Calculations on oxygen vacancy (V_O) in low-density amorphous InGaZnO4 (ρ = 5.24 g/cm³) with HISS + transition-state theory with r2SCAN prefactors (remark: a learned potential made the glass; not checked against measurements) yield a sample-to-sample spread (σ) of the diffusion activation energy Ea, q = +2, over 100–400 °C of 0.27 eV.
Calculations on V_O in a-In-Ga-Zn-O (In:Ga:Zn = 2:1:2) with DD-PBE0 + transition-state theory with r2SCAN prefactors (remark: a learned potential made the glass; not checked against measurements) yield a sample-to-sample spread (σ) of the diffusion activation energy Ea, q = +2, over 100–400 °C of 0.12 eV.